Calculated properties

| Crystal | Symmetry | Case | Theory | Result |
|---|---|---|---|---|
| orthorhombic Ta$_{2}$Ag | Fmmm, no. 69 | - | DFT (PBEsol) | density of states within about 0.2 eV of the Fermi level 0.671 states/eV per atom; mean Fermi velocity 4.559 10⁵ m/s |
| Tl2ZnS2 | Ibam | - | r2SCAN meta-GGA | energy of formation -0.58 eV/atom |
| trigonal Cu$_{4}$Ga$_{4}$Se$_{7}$Te | P3m1, no. 156 | - | r2SCAN+D3(BJ) | density of states within about 0.4 eV of the Fermi level 0.496 states/eV per atom |
| YPd2Bi | P4/mmm | P4/mmm order with 67% unlike pairs | PBEsol+DMFT | largest lasting moment of a d shell in the paramagnet 0.012 μB; largest instantaneous moment of a d shell 0.688 μB; mass enhancement of the quasiparticles 1.013 |
| tetragonal calcium difluoride (CaF$_{2}$) | P4$_{2}$/mnm, no. 136 | - | PBEsol+U | mean electron mass 0.60 m_e |
| MoWO5 | Amm2 | - | r2SCAN meta-GGA | density 6.471 g/cm³; mean distance to the nearest neighbour 1.898 Å; lattice constant a 3.790 Å; lattice constant b 3.744 Å; lattice constant c 13.01 Å; mean distance from the Mo site to its first shell of neighbours 1.895 Å |
| cubic NaPbTiBiO$_{6}$ | F-43m, no. 216 | - | DFT (PBEsol) | lowest optical phonon at the zone centre (negative if imaginary) -161.6 cm⁻¹ |
| trigonal CuSn$_{4}$ | P3$_{1}$21, no. 152 | - | r2SCAN meta-GGA | volume 24.4 Å³/atom |